DFT results

According to LDA (VWN), Si6O [P-31m] has a density of states within about 0.2 eV of the Fermi level of 0.352 states/eV per atom. At the PBE level, theta-TaN (-2% biaxial strain parallel to (0001)) shows a density of states within about 0.2 eV of the Fermi level of 0.030 states/eV per atom, an energy relative to the unstrained cell of 22.60 meV/atom and a mean in-plane stress, positive in tension of -17.39 GPa. At the revPBE level, BC2O [Pmm2] (lattice fixed to that of BC2N) shows a density of states within about 0.2 eV of the Fermi level of 0.212 states/eV per atom and a mean Fermi velocity of 5.609 10⁵ m/s. At the r2SCAN level, TaNF [Cmmm] shows a density of states within about 0.2 eV of the Fermi level of 0.384 states/eV per atom.